DFT results

Crystal & Space group & Case & Method & Remark & Result \\
\hline
V$_{3}$W$_{5}$ & #229 & - & r2SCAN & - & min. optical phonon freq. at Γ (imag. as negative) 150.4 cm^-1 \\
S$_{3}$Se$_{2}$TeZr$_{3}$ & #8 & -0.75% biaxial strain in the (001) plane & r2SCAN+D3(BJ)-ATM & - & energy relative to the unstrained structure 1.345 meV per atom; mean in-plane stress σ$_{∥}$ (positive = tensile) -1.036 GPa \\
SrPtO3 & Cmcm & - & PBEsol & - & Debye temperature derived from elastic moduli 411.7 K \\
Cu4Zn2Si2Se5S3 & P1 & - & r2SCAN & - & min. optical phonon freq. at Γ (imag. as negative) 54.73 cm^-1 \\
Cu$_{2}$Mg$_{3}$Se$_{5}$ & #166 & - & HSE06 & - & calculated band gap E$_{g}$ 0.00 eV \\
MgPtScZn & #216 & - & LDA & without LO-TO splitting & highest optical phonon frequency at Γ 281 cm^-1 \\
AgF$_{5}$GaRb & #47 & on the lattice of RbKGaF5 & r2SCAN & without LO-TO splitting & highest optical phonon frequency at Γ 516 cm^-1 \\
HgS (mercury sulfide) & #225 & on the lattice of PbS & r2SCAN-L & - & D(E) averaged from about 0.2 eV below to about 0.2 eV above E$_{F}$ 0.655 states/eV per atom; ⟨v$_{F}$⟩ 3.716 10⁵ m/s \\
InRh$_{2}$Zn & #123 & -1% biaxial strain in the (110) plane & HSE06 & - & volume per atom 14.7 Å3/atom \\
PRh$_{3}$Y & #107 & - & HSEsol+SOC & - & D(E) averaged from about 0.2 eV below to about 0.2 eV above E$_{F}$ 0.341 states/eV per atom \\
CuRhSi$_{2}$Zr & #119 & - & BEEF-vdW & - & D(E) averaged from about 0.2 eV below to about 0.2 eV above E$_{F}$ 0.483 states/eV per atom \\
CsKRb$_{2}$Te$_{2}$ & #164 & - & vdW-DF & without LO-TO splitting & highest optical phonon frequency at Γ 108 cm^-1 \\
Ba$_{2}$MgS$_{3}$ & #164 & - & vdW-DF-C09 & - & conduction-band effective mass 0.42 m₀ \\
Ag$_{2}$Cl$_{6}$CsRh & #148 & - & PBEsol & - & volume per atom 29.3 Å3/atom \\
MnSnAl & P42/mmc & - & PBEsol & - & C$_{13}$ 54.05 GPa; C$_{33}$ 283.8 GPa; C$_{44}$ 50.98 GPa; maximum local spin moment 1.660 μB; Hill-averaged Poisson ratio 0.235; polycrystalline longitudinal elastic wave velocity v$_{l}$ 5.288 km/s \\
orthorhombic CuGeO3 & Pmma & -1.5% uniaxial strain along [010], other dimensions held & LDA+U & not the ground state & maximum local spin moment 0.726 μB \\